Computed values

| crystal | case | theory | remark | result |
|---|---|---|---|---|
| reaction MoH2Cp2* → MoHCp2* + H* on Mo(321) precovered with 10.8 NH per nm² | 1.67 nm² cell | rev-vdW-DF2 | this method missed its lab check on clean surfaces' barriers; a pose with a barely broken bond is lower; an adsorbed state may be short-lived; no saddle, as the path falls straight to the products | proposed-path barrier height above the adsorbed initial state 0.16 eV |
| the reaction Ni(PF3)3* → Ni(PF3)2* + PF3* on Al-terminated Ni2Al3(10-11) | - | RPBE//rev-vdW-DF2 | no saddle was found on the path | proposed-path barrier height above the adsorbed initial state 0.20 eV |
| SiH₂Cl₂* dissociation to SiH₂Cl* + Cl* on the (101̄2) face of Si-terminated TaSi₂ carrying 7.9 CH₃ per nm² | 1.53 nm² cell | r2SCAN+rVV10//rev-vdW-DF2 | the same calculation in rev-vdW-DF2 missed its lab check on clean surfaces' barriers; the surface itself rearranges; an adsorbed state may be short-lived; it may split as it lands; the layer has a lower arrangement that the search missed; the layer rearranges into a higher form than its reference, and a lower one may exist; the barrier may be far too high, as the top wasn't joined to the reactant; no saddle, as the path falls straight to the products; further bonds break past the saddle | proposed-path barrier height above the adsorbed initial state 2.33 eV |
| the reaction MoOCl4* → MoOCl3* + Cl* on Si-terminated Mo3Si(110) precovered with 8.9 Si per nm² | 1.35 nm² cell | RPBE//rev-vdW-DF2 | an adsorbed state may be short-lived; it may split as it lands; no saddle, as the path falls straight to the products; the top lies below the separated reactants or products | proposed-path barrier height above the adsorbed initial state -0.71 eV |
| reaction Si2Cl6* → 2 SiCl3* on Co/Si-terminated CoSi(100) precovered with 1.9 (EtCp) per nm² | 1.56 nm² cell | optB88-vdW//rev-vdW-DF2 | the same calculation in rev-vdW-DF2 missed its lab check on clean surfaces' barriers; the barrier may be far too high, as the top wasn't joined to the reactant; no saddle, as the path falls straight to the products | proposed-path barrier height above the adsorbed initial state 1.20 eV; energy of the highest point on the proposed path relative to the gas-phase reactant -0.47 eV |
| O₃* → O₂* + O* on Rh(211) precovered with 2.8 CH₂CHCH₂/nm² | 1.07 nm² cell | r2SCAN+rVV10//rev-vdW-DF2 | the same calculation in rev-vdW-DF2 missed its lab check on clean surfaces' barriers; an adsorbed state may be short-lived; it may split as it lands; the layer rearranges into a higher form than its reference, and a lower one may exist; no saddle, as the path falls straight to the products; the slab's lower magnetic state isn't used; the top lies below the separated reactants or products | proposed-path barrier height above the adsorbed initial state -0.04 eV |
| the reaction TaCl5* → TaCl4* + Cl* on Al-terminated Al3Ta(110) precovered with 17.2 Al per nm² | 1.4 nm² cell | rev-vdW-DF2 | this method missed its lab check on clean surfaces' barriers; an adsorbed state may be short-lived; no saddle was found on the path | proposed-path barrier height above the adsorbed initial state 0.16 eV |
| Ta(CH₃OH)(CH₃O)₄(NH)* → Ta(CH₃O)₄(NH)* + CH₃OH* on TaN(101̄1) (ε phase, N-term.) | - | optB88-vdW//rev-vdW-DF2 | the same calculation in rev-vdW-DF2 missed its lab check; an earlier saddle may be higher; no saddle was found on the path | proposed-path barrier height above the adsorbed initial state 0.12 eV |
| the reaction IrH(PF3)4* → Ir(PF3)4* + H* on Al/Ir-terminated IrAl(110) | - | RPBE//rev-vdW-DF2 | the barrier may be far too high, as the top wasn't joined to the reactant; no saddle, as the path falls straight to the products; further bonds break past the saddle; the reactant is unbound in this method, so this means little | proposed-path barrier height above the adsorbed initial state 1.12 eV |
| the reaction Pt(CH3)2(CO)2* → Pt(CH3)2(CO)* + CO* on Si-terminated PtSi(011) (axes b < a < c) precovered with 5.7 I per nm² | 1.58 nm² cell | rev-vdW-DF2 | this method missed its lab check on clean surfaces' barriers; the surface itself rearranges; the barrier may be too high, as the path starts above the reactants' lowest state; no saddle was found on the path | proposed-path barrier height above the adsorbed initial state 0.93 eV |
| the reaction Ti(N(CH3)2)2Cl2* → Ti(N(CH3)2)2Cl* + Cl* on Si-terminated C49-TiSi2(021) (axes a < c < b) | - | rev-vdW-DF2 | this method missed its lab check; no saddle, as the path falls straight to the products | proposed-path barrier height above the adsorbed initial state 0.13 eV; energy of the highest point on the proposed path relative to the gas-phase reactant -1.56 eV |
| reaction Mo((CH3)3CN)2(N(CH3)2)2* → Mo((CH3)3CN)2(N(CH3)2)* + N(CH3)2* on Si-terminated tetragonal MoSi2(112) precovered with 19.4 Mo per nm² | 1.65 nm² cell | r2SCAN+rVV10//rev-vdW-DF2 | the same calculation in rev-vdW-DF2 missed its lab check on clean surfaces' barriers; an adsorbed state may be short-lived; no saddle, as the path falls straight to the products | proposed-path barrier height above the adsorbed initial state 0.00 eV |
| the reaction Hf(NH)F2* → Hf(HF)NF* on Hf/N-terminated HfN(100) | - | rev-vdW-DF2 | this method missed its lab check; probably too high; no saddle, and the path may rise further | proposed-path barrier height above the adsorbed initial state 2.68 eV |
| reaction AlH3(N(CH3)3)* → AlH3* + N(CH3)3* on Al/Ni-terminated NiAl(110) precovered with 3.2 PF3 per nm² | 0.94 nm² cell | r2SCAN+rVV10//rev-vdW-DF2 | the same calculation in rev-vdW-DF2 missed its lab check on clean surfaces' barriers; no saddle was found on the path | proposed-path barrier height above the adsorbed initial state 1.11 eV; energy of the highest point on the proposed path relative to the gas-phase reactant -1.35 eV |
| reaction AlH(Me-amd)* → Al(Me-amd)* + H* on Ni(111) | Me-amd: N,N'-dimethylacetamidinate | optB88-vdW//rev-vdW-DF2 | the same calculation in rev-vdW-DF2 missed its lab check; no saddle, as the path falls straight to the products | proposed-path barrier height above the adsorbed initial state 0.22 eV |
| the reaction Zr(C2H4)I3* → ZrI3* + C2H4* on Al-terminated D023-ZrAl3(110) | - | rev-vdW-DF2 | this method missed its lab check; no saddle was found on the path | proposed-path barrier height above the adsorbed initial state 0.59 eV |
| reaction Ir(cod)(Cp)* → Ir(Cp)* + cod* on Ir(211) precovered with 7.7 CO per nm² | 1.82 nm² cell, cod: 1,5-cyclooctadiene | RPBE//rev-vdW-DF2 | the barrier may be too high, as the path starts above the reactants' lowest state; no saddle was found on the path; the reactant is unbound in this method, so this means little | proposed-path barrier height above the adsorbed initial state 7.72 eV |
| reaction TiCpCl3* → TiCl3* + (Cp)* on Al-terminated γ-TiAl(110) precovered with 3.7 CH3CH(CH2)CH3 per nm² | 1.37 nm² cell | rev-vdW-DF2 | this method missed its lab check on clean surfaces' barriers; the surface itself rearranges; the layer rearranges into a higher form than its reference, and a lower one may exist; may include a further rebuilding of the surface; no saddle, and the path may rise further | proposed-path barrier height above the adsorbed initial state 1.66 eV; energy of the highest point on the proposed path relative to the gas-phase reactant 1.14 eV |
| reaction RhCl* → Rh* + Cl* on Si-terminated MnP-type RhSi(011) (axes b < a < c) precovered with 7.6 Cl per nm² | 1.58 nm² cell | r2SCAN+rVV10//rev-vdW-DF2 | the same calculation in rev-vdW-DF2 missed its lab check on clean surfaces' barriers; the surface itself rearranges; the layer rearranges into a higher form than its reference, and a lower one may exist; the barrier may be too high, as the path starts above the reactants' lowest state; no saddle, and the path may rise further | proposed-path barrier height above the adsorbed initial state 2.80 eV |
| reaction Al(acac)Cl2* → Al(acac)Cl* + Cl* on Al/Cu-terminated θ-CuAl2(101) | acac: acetylacetonate | RPBE//rev-vdW-DF2 | no saddle, as the path falls straight to the products; the reactant is unbound in this method, so this means little | proposed-path barrier height above the adsorbed initial state 0.02 eV |
| RuO₄(ad) → RuO₃(ad) + O(ad) on RuSi(110) (CsCl prototype, Ru/Si-terminated) with CH₃ precoverage 7.2 nm⁻² | 0.97 nm² cell | r2SCAN+rVV10//rev-vdW-DF2 | the same calculation in rev-vdW-DF2 missed its lab check on clean surfaces' barriers; the surface itself rearranges; an adsorbed state may be short-lived; no saddle, and the path may rise further | proposed-path barrier height above the adsorbed initial state 0.32 eV |
| the reaction SiH(CH3)2* → Si(CH3)2* + H* on Pt(111) | - | r2SCAN+rVV10//rev-vdW-DF2 | the same calculation in rev-vdW-DF2 missed its lab check; no saddle was found on the path | proposed-path barrier height above the adsorbed initial state 0.01 eV |